First-principles data

Cd3Zn3S4Se2 [No. 156], Bi-on-Cd substitution (site 2 of 3), sublattice concentration 1/9 | PBE (remark: doubtful: the moment doesn't fit the electron count, so bands are partly filled on this k-mesh) | total spin magnetic moment of the cell 0.778 Bohr magnetons | max. atomic spin moment m_s 0.124 Bohr magnetons
LaPO4 [I41/amd], Cl substituting for O, 1 in 24 | PW91 | total spin magnetic moment of the cell 1 Bohr magnetons | max. atomic spin moment m_s 0.501 Bohr magnetons
Ba2PCl [No. 166], neutral P-on-Cl antisite defect, 28-atom supercell | PBEsol | total spin magnetic moment of the cell 1.999 Bohr magnetons | max. atomic spin moment m_s 0.245 Bohr magnetons
RbNaHI [P4mm], Te substituting for I, 25% Te | PBE | total spin magnetic moment of the cell 1 Bohr magnetons | max. atomic spin moment m_s 0.292 Bohr magnetons
Cu2O [Pn-3m], neutral F interstitial, 24-atom cell | PBE+D3(BJ) (remark: doubtful: the moment doesn't fit the electron count, so bands are partly filled on this k-mesh) | total spin magnetic moment of the cell 0.715 Bohr magnetons | max. atomic spin moment m_s 0.086 Bohr magnetons
ordered SrSe0.5S0.5 [No. 129], neutral Sr vacancy (next to 1 S and 5 Se), 32-atom supercell | PBE (remark: doubtful: the moment doesn't fit the electron count, so bands are partly filled on this k-mesh) | total spin magnetic moment of the cell 1.526 Bohr magnetons | max. atomic spin moment m_s 0.386 Bohr magnetons
ordered In0.5Ga0.5Se, Cd-on-In substitution in a sheet, sublattice concentration 1/9 | LDA (remark: doubtful: a missing or small moment may come from starting with too little spin, or none) | total spin magnetic moment of the cell 0.000 Bohr magnetons | max. atomic spin moment m_s 0.000 Bohr magnetons
TeO2 [No. 96], P-on-O substitution, sublattice concentration 1/16 | r2SCAN | total spin magnetic moment of the cell 1 Bohr magnetons | max. atomic spin moment m_s 0.336 Bohr magnetons
ordered MoSe1.5Te0.5 [No. 156], neutral F interstitial defect, 24-atom supercell | rev-vdW-DF2 (remark: doubtful: the moment doesn't fit the electron count, so bands are partly filled on this k-mesh) | total spin magnetic moment of the cell 0.877 Bohr magnetons | max. atomic spin moment m_s 0.167 Bohr magnetons
MgScGaO4 [R3m], Pb substituting for Ga, 1 in 4 | PBEsol (remark: doubtful) | total spin magnetic moment of the cell 0.099 Bohr magnetons | max. atomic spin moment m_s 0.020 Bohr magnetons
MoSi3C4 [P3m1], neutral Cu interstitial, 32-atom cell | PBEsol | total spin magnetic moment of the cell 0.002 Bohr magnetons | max. atomic spin moment m_s 0.000 Bohr magnetons
TiPb2S6 [No. 164], N-on-S substitution (site 1 of 3), x_N = 16.7% | PBE+D3(BJ) (remark: doubtful: the moment doesn't fit the electron count, so bands are partly filled on this k-mesh) | total spin magnetic moment of the cell 0.890 Bohr magnetons | max. atomic spin moment m_s 0.365 Bohr magnetons
MgZn5O6 [No. 146], neutral Zn vacancy (site 1 of 3), 24-atom supercell | PBEsol (remark: doubtful: the moment doesn't fit the electron count, so bands are partly filled on this k-mesh) | total spin magnetic moment of the cell 1.722 Bohr magnetons | max. atomic spin moment m_s 0.287 Bohr magnetons
MnPS3 [No. 12], neutral Mn vacancy, 30-atom supercell | rev-vdW-DF2 | total spin magnetic moment of the cell 3 Bohr magnetons | max. atomic spin moment m_s 4.157 Bohr magnetons
ordered WS1.5Te0.5 [No. 164], In-on-W substitution (next to 6 S), x_In = 25% | LDA (remark: doubtful) | total spin magnetic moment of the cell 0.015 Bohr magnetons | max. atomic spin moment m_s 0.005 Bohr magnetons
ZnFe2O4 [No. 141], Co-on-Fe substitution, sublattice concentration 1/8 | PBEsol+U | total spin magnetic moment of the cell 1 Bohr magnetons | max. atomic spin moment m_s 4.214 Bohr magnetons